DFT results

| compound | symmetry | case | method | volume [Å³/atom] |
|---|---|---|---|---|
| Pb2HgSn3Se6 | C2/m | -3% uniaxial strain along [010] | PET-MAD-S 1.6 (machine-learned potential) | 28.4 |
| MgHg₂BeTe₄ | P4̄m2 | - | HSE | 31.3 |
| Au₃TaSe₄ | P4̄3m | - | HSE | 28.6 |
| AgCuHgSiS₄ | I4̄ | - | PBEsol+D3 | 19.6 |
| ScAlTa₂O₈ | Imm2 | - | MACE-MPA-0 (machine-learned potential) | 11.4 |
| Ca₃Hf₂O₇ | I4/mmm | - | r²SCAN | 13.9 |
| LiNiO₂ | P2₁/c | - | BEEF-vdW | 8.7 |
| BaLaZnNbO₆ | P1 | - | GGA-PBEsol | 13.0 |